Computed values

chalcopyrite silver aluminium sulfide
functional: hybrid DFT (HSE06)
formation energy per atom: -0.91 eV atom⁻¹

rhombohedral ordered Hg₀.₄Zn₀.₆S (space group R3m)
functional: DFT (r2SCAN)
formation energy per atom: -0.65 eV atom⁻¹

cubic ZrTiMoLi (space group F4̄3m)
functional: rev-vdW-DF2
remark: doubtful: it includes the strain energy of another functional's geometry
formation energy per atom: 0.08 eV atom⁻¹

V2Ni2GeSi (space group P4mm)
functional: r²SCAN-L
formation energy per atom: -0.35 eV atom⁻¹